First-principles data

Ti4Rh4Sb3As [P-43m] by HSE06 -> computed min. direct gap 1.553 eV, median photon energy hν for optical transitions 4.133 eV
tetragonal CoTaZrSi₂ [No. 119] by PBEsol -> volume 15.5 Å^3/atom
hexagonal AlYCO [No. 186] by OFR2 -> effective mass of electrons 0.49 m0
Sc5CoGa4 [P4/mmm], -3% biaxial strain in the (001) plane, other dimensions held by SevenNet-0 (machine-learned potential) -> strain energy 18.91 meV per atom, half-trace of the in-plane stress tensor (compression negative) -5.854 GPa